DFT results

L10 PtPd
functional: LDA (VWN)
remark: doubtful: it includes the strain energy of another functional's geometry
mixing enthalpy (reference states: Pt and Pd, both in space group Fm-3m): -36.17 meV per atom